Calculated properties

Calculations on trigonal NbSnPtS$_{6}$ [P3m1, no. 156] with LDA yield a calculated bandgap of 0.00 eV.
Calculations on monoclinic La$_{3}$Ru$_{2}$Ga$_{3}$ [C2/m, no. 12] with r2SCAN+D3(BJ) yield a calculated bandgap of 0.00 eV.
Calculations on tetragonal MgAs$_{2}$O$_{6}$ [P$\bar{4}$2$_{1}$m, no. 113] with B1WC yield a calculated bandgap of 1.75 eV.
With HSE06, we obtain for monoclinic Hf$_{2}$TiSiO$_{8}$ [P2/m, no. 10] a calculated bandgap of 3.73 eV.
Calculations on C7H4I2Se [P21/m] (on the lattice of C7H4Br2Se) with HSE06+D3(BJ) yield a calculated bandgap of 1.28 eV.
Calculations on Mg3BN3 [P4/mmm] (-1% biaxial strain in the (001) plane) with HSE12s yield a calculated bandgap of 1.49 eV.
With GGA-PBEsol, we obtain for monoclinic SrC$_{2}$ [C2/m, no. 12] a calculated bandgap of 2.25 eV.
Calculations on triclinic SrAg$_{2}$SnS$_{3}$Se [P1, no. 1] (+1.5% uniaxial strain parallel to [010]) with revM06 yield a calculated bandgap of 2.63 eV.